First-principles data

According to r2SCAN, the (11-21) surface of SrRh6Si4 (space group P-6m2) has a surface energy γ of 1.87 J m⁻².